First-principles data

Task: estimate the r2SCAN result for Cu substituting for Zn (site 3 of 3) in Zn5S2Se3 in Cm (1 in 15).
Answer: lattice constant a 6.783 Å, lattice constant b 19.61 Å, lattice constant c 3.907 Å, mean distance from the doped site to its 4 nearest neighbours 2.368 Å and change in volume per atom -0.765 %

Task: estimate the r2SCAN result for Pt replacing Au (Pt_{Au}) in Au1 Cu1 in Pm3̄m, No. 221 (1 of 16 replaced).
Answer: lattice constant a 3.068 Å, mean distance from the doped site to its 8 nearest neighbours 2.636 Å and change in volume per atom -0.502 %

Task: estimate the r2SCAN result for Ni replacing Mo (Ni_{Mo}) in A15 Mo₃Si in Pm3̄n, No. 223 (1 of 24 replaced).
Answer: lattice constant a 4.872 Å, mean distance from the doped site to its 14 nearest neighbours 2.812 Å and change in volume per atom -0.757 %

Task: estimate the r2SCAN result for Sb replacing Al (Sb_{Al}) in 2H-AgAlO₂ (1 of 8 replaced).
Answer: lattice constant a 2.904 Å, lattice constant c 12.84 Å, mean distance from the doped site to its 6 nearest neighbours 1.993 Å and change in volume per atom 6.474 %

Task: estimate the r2SCAN result for Ir1 Rh2 Zn1 in I4/mmm, No. 139.
Answer: lattice constant a 3.816 Å and lattice constant c 7.561 Å

Task: estimate the r2SCAN result for Al replacing Ge (Al_{Ge}) in Ge1 N8 Y6 Zn1 in P4̄2m, No. 111 (1 of 4 replaced).
Answer: lattice constant a 5.103 Å, lattice constant c 10.10 Å, mean distance from the doped site to its 4 nearest neighbours 1.974 Å and change in volume per atom -0.176 %

Task: estimate the PBEsol result for Sb replacing S (Sb_{S}) (site 3 of 7) in a sheet of ordered WS₁.₄Se₀.₆ (1 of 14 replaced).
Answer: lattice constant a 3.192 Å, lattice constant b 27.54 Å, height between the outermost atoms 3.816 Å, mean distance from the doped site to its 3 nearest neighbours 2.778 Å and change in area per atom 0.359 %

Task: estimate the r2SCAN result for Ti replacing Sc (Ti_{Sc}) (site 3 of 3) in ordered Mg₀.₂Zn₀.₈Sc in P4/mmm, No. 123 (1 of 20 replaced).
Answer: lattice constant a 3.334 Å, lattice constant c 17.35 Å, mean distance from the doped site to its 13 nearest neighbours 3.094 Å and change in volume per atom -0.931 %